Simulation summary

an independent-particle absorption spectrum (r2SCAN+rVV10, shifted to G0W0's gap) gives InLiP₂Se₆ (P3̄1c) (gap: G0W0, wavelength: 475, thickness: 500) a theoretical optical absorption edge minus bandgap of 0.65 eV, a real refractive index (475 nm) of 3.02 and a birefringence Δn at 475 nm of 0.499.